{"compound": "WRu₃Ge₄", "space_group": "R3, rhombohedral", "method": "optB88-vdW", "enthalpy of formation [eV atom⁻¹]": -0.1}
{"compound": "ordered Rb₀.₅K₀.₅TlBrCl", "space_group": "P2/m, monoclinic", "method": "DFT-r2SCAN", "effective mass of electrons [m_0]": 0.47}